Calculated properties

AM05 gives Hf1 N3 Nb2 (P-3m1) a calculated band gap of 0.00 eV.